{"compound": "O interstitial at the asymmetric Σ27 (1 -4 1)/(-11 -4 5) grain boundary in fcc Rh (35.4° misorientation)", "system": "site at rank 1 of 146 in descending stability according to a machine-learned interatomic potential, solute atoms per area 1.09 nm⁻²", "method": "GGA-PBEsol", "remark": "not checked against measurements", "segregation energy from its most stable site in bulk Rh (negative if bound) [eV]": -2.24}